Calculated properties

EuSb₂O₄I (space group P4/mmm) / DFT (r2SCAN) / heat of formation -1.93 eV atom⁻¹
Al₂ZnTe₄ (space group P4/nbm) / MACE-MPA-0 (machine-learned potential) / heat of formation -0.22 eV atom⁻¹
Mo₂BSn (space group P6₃/mmc) / rev-vdW-DF2 (remark: doubtful: it includes the strain energy of another functional's geometry) / heat of formation -0.12 eV atom⁻¹
Mg₆S₂Te₃Se (space group Cm) / PET-MAD-S 1.6 (machine-learned potential) / heat of formation -1.29 eV atom⁻¹
InAuLaGe₂ (space group I-4m2) / DFT (PBEsol) / heat of formation -0.49 eV atom⁻¹
CaScRh2 (space group P4/mmm) / DFT (LDA) / heat of formation -0.70 eV atom⁻¹
AuSrBa₂ (space group P4/mmm) / DFT (PBEsol) / heat of formation -0.35 eV atom⁻¹
GaCu₂La (space group R-3m) / MACE-MPA-0 (machine-learned potential) / heat of formation -0.34 eV atom⁻¹